1. YSc2Ga3N6 (space group #5): LDA (remark: doubtful: it includes the strain energy of another functional's geometry) heat of formation -1.2 eV per atom
2. CuInAg (space group #107): PBE (remark: doubtful: it includes the strain energy of another functional's geometry) heat of formation 0.0 eV per atom
3. Pb2Sn8Se5Te5 (space group Cm): PBEsol heat of formation -0.4 eV per atom
4. TiS2 (space group #164): r²SCAN+rVV10 (remark: doubtful: it includes the strain energy of another functional's geometry) heat of formation -1.6 eV per atom [measured: formation enthalpy = -400.8 kJ/mol (298.15 K)]
5. Li3AgAuBr5 (space group #44): vdW-DF2 heat of formation -1.3 eV per atom
6. Ti2W2IrCu3 (space group I4mm): PBE heat of formation 0.0 eV per atom
7. LaBi2FeO6 (space group #146): r²SCAN+rVV10 (remark: doubtful: it includes the strain energy of another functional's geometry) heat of formation -2.0 eV per atom
8. Zn7SeTe6 (space group R-3m): LDA heat of formation -0.2 eV per atom
9. Os3Ga (space group #194): PBE heat of formation 0.4 eV per atom
10. wurtzite HgSe (space group #186): rSCAN (remark: doubtful: it includes the strain energy of another functional's geometry) heat of formation -0.3 eV per atom [measured: HgSe (sphalerite, F-43m): formation enthalpy = -58.6 kJ/mol]
11. BaSr7Zn4S12 (space group Pm): LDA (remark: doubtful: it includes the strain energy of another functional's geometry) heat of formation -1.8 eV per atom
12. TaNbRu2 (space group #139): LDA (remark: doubtful: it includes the strain energy of another functional's geometry) heat of formation -0.2 eV per atom
13. CaGe6N8 (space group #44): PET-MAD-S 1.6 (machine-learned potential) heat of formation -0.3 eV per atom
14. MgCdCa8Se10 (space group #156): r²SCAN heat of formation -1.9 eV per atom
15. Ge2SSe (space group P4/mmm): PBEsol heat of formation -0.3 eV per atom
16. Ba2SrTi3O9 (space group P4mm): RPBE (remark: doubtful: it includes the strain energy of another functional's geometry) heat of formation -3.1 eV per atom
17. TiNb5N6 (space group #187): optB88-vdW (remark: doubtful: it includes the strain energy of another functional's geometry) heat of formation -1.4 eV per atom
18. ScAlN2 (space group #12): PET-OMat-S (machine-learned potential) heat of formation -1.5 eV per atom
19. GaAlP2 (space group #156), P3m1 site ordering, fraction of unlike pairs = 12%: PBE heat of formation -0.5 eV per atom
20. TiMoCSn (space group #25): PBEsol heat of formation 0.7 eV per atom
21. PbZnTe2 (space group P-6m2): rev-vdW-DF2 heat of formation -0.1 eV per atom
22. Rb5SeCl3 (space group #189): MACE-MPA-0+D3(BJ) (machine-learned potential) heat of formation -1.5 eV per atom
23. tungstenite (WS2) (space group #194): LDA heat of formation -1.1 eV per atom [measured: formation enthalpy = -259.4 kJ/mol (hexagonal, 298 K)]
24. SrCaTi2O6 (space group #121): SevenNet-l3i5 (machine-learned potential) heat of formation -3.1 eV per atom